DFT results

HSE06 on r2SCAN geometries gives an O atom (bonded to 1 In, 1 Ga and 1 Zn; 2.64 Å from the defect) at an O vacancy (charge 0; the missing O was bonded to 2 In, 1 Ga and 1 Zn; nearest metals Ga at 2.0 Å, Zn at 2.5 Å, In at 2.6 Å, In at 2.9 Å and Zn at 3.3 Å) in a-InGaZnO4 (low density, 4.75 g/cc) (remark: such values missed their lab check; a learned potential made the glass) a quadrupole coupling C_Q of ¹⁷O of 5.43 MHz.